{"formula": "FePd2PtNi4", "sg": "P4mm", "case": "+0.75% axial strain in the [001] direction", "xc": "r2SCAN", "average DOS within approximately ±0.2 eV of the Fermi level [states/eV per atom]": 0.964, "spin polarization near EF [%]": -68.00, "largest on-site spin moment [μ_B]": 3.255, "strain energy [meV per atom]": 0.333, "applied uniaxial stress (σ > 0 for tension) [GPa]": 1.075}
{"formula": "InYAl2N4", "sg": "Cm", "xc": "PET-OMAD-S (machine-learned potential)", "atomic volume [Å3/atom]": 13.5}
{"formula": "NiAs-type SnCu", "sg": "P63/mmc", "case": "-0.5% uniaxial strain along [0001]", "xc": "r2SCAN", "remark": "without LO-TO splitting", "ω_max(Γ) [cm-1]": 237}
{"formula": "Ge2MoCrSe6", "case": "nanosheet", "xc": "r2SCAN", "remark": "not the ground state", "largest on-site spin moment [μ_B]": 2.978}
{"formula": "ordered Sc0.8In0.2N", "sg": "C2/m", "xc": "PBEsol", "hole effective mass (harmonic mean over directions) [m0]": 0.527}
{"formula": "ordered Hf0.5Ti0.5SnS4", "sg": "C2/m", "xc": "r2SCAN", "atomic volume [Å3/atom]": 22.7}
{"formula": "CaSrBi", "sg": "Imm2", "xc": "PET-MAD-S 1.6 (machine-learned potential)", "remark": "without LO-TO splitting", "ω_max(Γ) [cm-1]": 175}
{"formula": "HgZnS2", "sg": "P3m1", "case": "+1% biaxial strain in the (10-10) plane", "xc": "PET-OMAD-S+D3(BJ) (machine-learned potential)", "atomic volume [Å3/atom]": 21.6}
{"formula": "GaZnAlO4", "sg": "R3m", "xc": "PBEsol", "density ρ [g/cm^3]": 5.186, "average distance from each atom to its closest neighbor [Å]": 1.926, "lattice constant a [Å]": 3.124, "cell parameter along the c axis [Å]": 25.70, "avg. NN distance at the Ga site (3 neighbors) [Å]": 1.804}
{"formula": "NbAs", "sg": "P-6m2", "xc": "PBE", "density ρ [g/cm^3]": 7.865, "average distance from each atom to its closest neighbor [Å]": 2.637, "lattice constant a [Å]": 3.425, "cell parameter along the c axis [Å]": 3.488, "avg. NN distance at the As site (6 neighbors) [Å]": 2.637, "observed": "NbAs (tetragonal, I41md): density 7.93 g/cm³"}
{"formula": "L10 CoPd", "case": "spins antiparallel between neighbouring (001) planes", "xc": "PBEsol", "calculated electronic band gap [eV]": 0.00, "observed": "Pd0.5Co0.5 (alloy): band gap 0 eV (metallic, no gap)"}
{"formula": "LiTa3O8", "sg": "Pmmn", "xc": "PBEsol", "hole effective mass (harmonic mean over directions) [m0]": 2.253}